Computed values

Task: estimate the r2SCAN+D3(BJ)+SOC result for tetragonal O1 Se2 Sn1 Y1 (P4/nmm).
Answer: density of states within about 0.4 eV of the Fermi level 0.149 states/eV per atom

Task: estimate the LDA result for a neutral N vacancy (site 3 of 4) in Ga3Al3N4P2 (P3m1) (36-atom cell, from the pure elements) (remark: doubtful: it includes the strain energy of another functional's geometry).
Answer: formation energy 4.25 eV

Q: What does r²SCAN give for the (110) tetragonal La2 Sr1 surface (I4/mmm) (7.9 Å thick film)?
A: The density of states within about 0.2 eV of the Fermi level is 1.456 states/eV per atom.

Q: What does r²SCAN give for the (10-10) surface of Y3NiSn5 (P-62m) (19.9 Å film)?
A: The surface energy is 0.50 J/m².

Task: estimate the HSE06 result for the (100) orthorhombic Cd1 Hg2 S3 surface (Imm2) (4.1 Å thick film).
Answer: electron affinity 3.87 eV

Task: estimate the PBEsol result for tetragonal Se4 Ta5 (I4/m).
Answer: volume 18.1 Å³ per atom

Q: What does MVS give for the (0001) rhombohedral In4 Rh3 surface (R-3m) (14.5 Å thick film)?
A: The work function is 4.24 eV.

Q: What does PET-OMat-S (machine-learned potential) give for orthorhombic Ge6 Nb2 V1 (C222)?
A: The elastic Debye temperature is 443.0 K.